Calculated properties

compound; case; functional; calculated smallest direct gap [eV]
ScGe2SbS5; atomically thin sheet, under an in-plane biaxial strain of -1%; GGA-PBE; 0.907